Simulation summary

PBEsol gives a Sb substitutional on Co (Sb_Co) in CuCoSnS4 (Imma, #74) (1 in every 4 substituted) (remark: doubtful) a ΔE_sub of 1.15 eV.